First-principles data

According to r2SCAN+rVV10, AgCl₆K₅ (space group C2/m, #12) has a valence-band separation Ev1 − Ev2 of 0.01 eV.
At the r2SCAN+rVV10 level, Cs₃ErPm₂Te₆ (space group C2/m, #12) shows a valence-band separation Ev1 − Ev2 of 0.00 eV.